Computed values

the gas-phase ion-pair formation e⁻ + ZnCl(OPh) → Zn(OPh)⁺ + Cl⁻ + e⁻ by B2GP-PLYP-D3(BJ)//ωB97X-D3(BJ) (remark: not checked against measurements; a ground state's spin is unsure) → thermochemical reaction threshold ΔE(0 K) 8.48 eV
the gas-phase dissociative electron attachment e⁻ + MoCp(NH2)2 → Mo(NH2)2 + Cp⁻ by r²SCAN-D4//ωB97X-D3(BJ) (remark: not checked against measurements; a ground state's spin is unsure) → thermochemical reaction threshold ΔE(0 K) 1.56 eV
Cl-loss channel forming TiH2⁻ in DEA to gaseous TiH2Cl by r²SCAN-D4//ωB97X-D3(BJ) (remark: not checked against measurements; a ground state's spin is unsure) → thermochemical reaction threshold ΔE(0 K) 4.12 eV
the gas-phase dissociative ionization e⁻ + ZrMeCl → ZrMe⁺ + Cl + 2 e⁻ by PBE0-D3(BJ)//ωB97X-D3(BJ) (remark: not checked against measurements; a ground state's spin is unsure) → thermochemical reaction threshold ΔE(0 K) 11.38 eV